{"formula": "YRh3Cu2", "sg": "No. 191", "case": "neutral copper on the rhodium site, 36-atom cell", "xc": "r2SCAN", "mean outward shift of the defect site's first shell of neighbours [Å]": -0.037, "largest shift of a host atom [Å]": 0.065}
{"formula": "Zr3Ti2Pt3", "sg": "No. 193", "case": "neutral titanium monovacancy, 32-atom cell", "xc": "r2SCAN", "mean outward shift of the defect site's first shell of neighbours [Å]": -0.062, "largest shift of a host atom [Å]": 0.341}
{"formula": "TiPt12In3", "sg": "No. 123", "case": "neutral platinum monovacancy (site 3 of 5), 32-atom cell", "xc": "r2SCAN", "mean outward shift of the defect site's first shell of neighbours [Å]": -0.013, "largest shift of a host atom [Å]": 0.030}
{"formula": "Ti2TaSb", "sg": "No. 131", "case": "neutral antimony monovacancy, 32-atom cell", "xc": "r2SCAN", "mean outward shift of the defect site's first shell of neighbours [Å]": -0.003, "largest shift of a host atom [Å]": 0.052}
{"formula": "Ba3Ti2SnO9", "sg": "No. 164", "case": "neutral titanium monovacancy, 30-atom cell", "xc": "r2SCAN", "mean outward shift of the defect site's first shell of neighbours [Å]": 0.208, "largest shift of a host atom [Å]": 0.297}
{"formula": "ZrSn2O6", "sg": "No. 162", "case": "neutral oxygen monovacancy, 27-atom cell", "xc": "r2SCAN", "mean outward shift of the defect site's first shell of neighbours [Å]": -0.053, "largest shift of a host atom [Å]": 0.159}
{"formula": "Mo4S2Se5Te", "sg": "No. 6", "case": "neutral tellurium on the molybdenum site (next to 2 S, 3 Se and 1 Te), 24-atom cell", "xc": "r2SCAN+D3(BJ)", "mean outward shift of the defect site's first shell of neighbours [Å]": 0.220, "largest shift of a host atom [Å]": 0.362}
{"formula": "Sc2SbTe", "sg": "No. 166", "case": "neutral antimony monovacancy, 28-atom cell", "xc": "r2SCAN", "mean outward shift of the defect site's first shell of neighbours [Å]": 0.061, "largest shift of a host atom [Å]": 0.068}
{"formula": "Fr2MgH4", "sg": "No. 139", "case": "neutral magnesium monovacancy, 63-atom cell", "xc": "r2SCAN", "remark": "doubtful: the cell's symmetry or starting geometry may have kept it from a lower structure", "mean outward shift of the defect site's first shell of neighbours [Å]": 0.472, "largest shift of a host atom [Å]": 0.635}
{"formula": "HfWTi2O8", "sg": "C222", "case": "neutral O vacancy (next to 1 Hf and 2 Ti), 36-atom cell", "xc": "r2SCAN", "mean outward shift of the defect site's first shell of neighbours [Å]": 0.026, "largest shift of a host atom [Å]": 0.116}
{"formula": "SnGe10Si", "sg": "P3m1", "case": "neutral Ge vacancy (site 3 of 10), 48-atom cell", "xc": "r2SCAN", "mean outward shift of the defect site's first shell of neighbours [Å]": -0.285, "largest shift of a host atom [Å]": 0.449}
{"formula": "Ta2NbMoCo8", "sg": "No. 156", "case": "neutral tantalum monovacancy (next to 12 Co, 1 Mo and 3 Nb), 36-atom cell", "xc": "PBEsol", "mean outward shift of the defect site's first shell of neighbours [Å]": -0.042, "largest shift of a host atom [Å]": 0.306}
{"formula": "Mg4IrCu3", "sg": "No. 123", "case": "neutral iridium monovacancy, 32-atom cell", "xc": "r2SCAN", "mean outward shift of the defect site's first shell of neighbours [Å]": -0.018, "largest shift of a host atom [Å]": 0.116}
{"formula": "CoAl11", "sg": "P-3m1", "case": "neutral Al-on-Co antisite, 48-atom cell", "xc": "PBEsol", "mean outward shift of the defect site's first shell of neighbours [Å]": 0.157, "largest shift of a host atom [Å]": 0.168}
{"formula": "CaAu2", "sg": "No. 74", "case": "neutral calcium monovacancy, 24-atom cell", "xc": "r2SCAN", "mean outward shift of the defect site's first shell of neighbours [Å]": -0.015, "largest shift of a host atom [Å]": 0.149}
{"formula": "Ir4Ga3Al", "sg": "No. 123", "case": "neutral aluminum on the gallium site (site 1 of 2), 32-atom cell", "xc": "r2SCAN", "mean outward shift of the defect site's first shell of neighbours [Å]": -0.012, "largest shift of a host atom [Å]": 0.016}
{"formula": "La2NiIn10", "sg": "No. 139", "case": "neutral lanthanum monovacancy, 26-atom cell", "xc": "r2SCAN", "mean outward shift of the defect site's first shell of neighbours [Å]": -0.011, "largest shift of a host atom [Å]": 0.117}
{"formula": "Rh3Ni5", "sg": "No. 119", "case": "neutral rhodium monovacancy (next to 10 Ni and 2 Rh), 32-atom cell", "xc": "r2SCAN", "mean outward shift of the defect site's first shell of neighbours [Å]": -0.041, "largest shift of a host atom [Å]": 0.111}
{"formula": "AgCu4F8", "sg": "C2/m", "case": "neutral Cu vacancy (site 2 of 2), 26-atom cell", "xc": "r2SCAN", "mean outward shift of the defect site's first shell of neighbours [Å]": 0.171, "largest shift of a host atom [Å]": 0.267}
{"formula": "Ba3Sc2WO9", "sg": "No. 164", "case": "neutral oxygen monovacancy (next to 2 Sc), 30-atom cell", "xc": "r2SCAN", "mean outward shift of the defect site's first shell of neighbours [Å]": 0.168, "largest shift of a host atom [Å]": 0.170}
{"formula": "Sr3Mg2In9", "sg": "No. 12", "case": "neutral magnesium monovacancy, 28-atom cell", "xc": "r2SCAN", "mean outward shift of the defect site's first shell of neighbours [Å]": -0.060, "largest shift of a host atom [Å]": 0.177}
{"formula": "Li2PdBr6", "sg": "No. 162", "case": "neutral bromine on the lithium site, 27-atom cell", "xc": "r2SCAN+D3(BJ)", "mean outward shift of the defect site's first shell of neighbours [Å]": 0.316, "largest shift of a host atom [Å]": 0.321}
{"formula": "InAl3As4", "sg": "No. 156", "case": "neutral aluminum monovacancy (site 3 of 3), 32-atom cell", "xc": "r2SCAN", "mean outward shift of the defect site's first shell of neighbours [Å]": 0.023, "largest shift of a host atom [Å]": 0.223}
{"formula": "GeSiO4", "sg": "No. 7", "case": "neutral silicon on the germanium site, 24-atom cell", "xc": "r2SCAN", "mean outward shift of the defect site's first shell of neighbours [Å]": -0.126, "largest shift of a host atom [Å]": 0.166}
{"formula": "Ga3Al4PAs6", "sg": "No. 8", "case": "neutral arsenic monovacancy (site 2 of 6), 28-atom cell", "xc": "r2SCAN", "mean outward shift of the defect site's first shell of neighbours [Å]": -0.296, "largest shift of a host atom [Å]": 0.434}
{"formula": "Hf3NbMo2N6", "sg": "No. 146", "case": "neutral hafnium monovacancy (site 1 of 3), 48-atom cell", "xc": "r2SCAN", "mean outward shift of the defect site's first shell of neighbours [Å]": 0.088, "largest shift of a host atom [Å]": 0.272}
{"formula": "MgCu8In3", "sg": "P3m1", "case": "neutral In vacancy (next to 12 Cu, 3 In and 1 Mg), 36-atom cell", "xc": "r2SCAN", "mean outward shift of the defect site's first shell of neighbours [Å]": -0.060, "largest shift of a host atom [Å]": 0.402}
{"formula": "ScGaN2", "sg": "No. 12", "case": "neutral nitrogen monovacancy (next to 2 Ga and 4 Sc), 32-atom cell", "xc": "r2SCAN", "mean outward shift of the defect site's first shell of neighbours [Å]": 0.011, "largest shift of a host atom [Å]": 0.109}
{"formula": "Ag2SbBS4", "sg": "No. 31", "case": "neutral boron on the sulfur site (site 1 of 3), 32-atom cell", "xc": "r2SCAN", "mean outward shift of the defect site's first shell of neighbours [Å]": -0.041, "largest shift of a host atom [Å]": 0.603}
{"formula": "Ba2LuInSe5", "sg": "No. 4", "case": "neutral lutetium on the barium site (site 2 of 2), 36-atom cell", "xc": "r2SCAN", "mean outward shift of the defect site's first shell of neighbours [Å]": -0.223, "largest shift of a host atom [Å]": 0.354}
{"formula": "Nb4GaTe6Se2", "sg": "No. 44", "case": "neutral tellurium on the selenium site, 26-atom cell", "xc": "r2SCAN", "mean outward shift of the defect site's first shell of neighbours [Å]": 0.049, "largest shift of a host atom [Å]": 0.163}
{"formula": "KGdPdO3", "sg": "No. 12", "case": "neutral gadolinium monovacancy, 36-atom cell", "xc": "PBEsol", "mean outward shift of the defect site's first shell of neighbours [Å]": 0.261, "largest shift of a host atom [Å]": 0.341}